Simulation summary

Within DFT-r2SCAN, Pd5CaP (P4/mmm) is found to have a modulus of elasticity in shear of 49.1 GPa, an E-modulus of 131 GPa, a Poisson's ratio (μ) of 0.34, a ρ of 8.89 g/cm^3, a bulk modulus of 135 GPa and a universal elastic anisotropy (AU) of 1.0. Within DFT-r2SCAN, Rh3P2 (P-4m2) is found to have a modulus of elasticity in shear of 65.7 GPa, an E-modulus of 179 GPa, a Poisson's ratio (μ) of 0.37, a ρ of 8.87 g/cm^3, a bulk modulus of 216 GPa and a universal elastic anisotropy (AU) of 0.20. PtHoGe (Pnma) was studied in DFT-r2SCAN, where its modulus of elasticity in shear equals 60.6 GPa, its E-modulus equals 158 GPa, its Poisson's ratio (μ) equals 0.31, its ρ equals 12.6 g/cm^3, its bulk modulus equals 134 GPa and its universal elastic anisotropy (AU) equals 0.32. Within DFT-r2SCAN, MgBiTeO6 (P-31c) is found to have a modulus of elasticity in shear of 77.9 GPa, an E-modulus of 197 GPa, a Poisson's ratio (μ) of 0.26, a ρ of 6.83 g/cm^3, a bulk modulus of 138 GPa and a universal elastic anisotropy (AU) of 0.32. Ni9LaSi4 (I4/mcm) was studied in DFT-r2SCAN, where its modulus of elasticity in shear equals 69.9 GPa, its E-modulus equals 187 GPa, its Poisson's ratio (μ) equals 0.34, its ρ equals 7.50 g/cm^3, its bulk modulus equals 193 GPa and its universal elastic anisotropy (AU) equals 0.30. Within DFT-r2SCAN, Hf4C2Bi (R-3m) is found to have a modulus of elasticity in shear of 59.2 GPa, an E-modulus of 155 GPa, a Poisson's ratio (μ) of 0.31, a ρ of 12.9 g/cm^3, a bulk modulus of 137 GPa and a universal elastic anisotropy (AU) of 1.4. Ir2Fe (Cmcm) was studied in DFT-r2SCAN, where its modulus of elasticity in shear equals 125 GPa, its E-modulus equals 326 GPa, its Poisson's ratio (μ) equals 0.31, its ρ equals 18 g/cm^3, its bulk modulus equals 281 GPa and its universal elastic anisotropy (AU) equals 0.31. Within DFT-r2SCAN, La9In3C2 (P-3m1) is found to have a modulus of elasticity in shear of 31.2 GPa, an E-modulus of 75.7 GPa, a Poisson's ratio (μ) of 0.21, a ρ of 6.38 g/cm^3, a bulk modulus of 44.3 GPa and a universal elastic anisotropy (AU) of 0.00.